Calculated properties

ClI₅K₂Na₄ (C2/m) / HSE / calculated direct gap E_g,dir 4.498 eV / hole eff. mass (directional harmonic avg.) 0.981 mₑ